Simulation summary

formula  system  theory  N(E) within ~0.2 eV of EF [states/eV per atom]  spin polarization P close to the Fermi level [%]  largest atomic spin magnetic moment [μB]
Ni  thin (111)-oriented layer, about 14 Å thick, with Ru for the outermost Ni  DFT-LDA  1.592  -33.37  0.524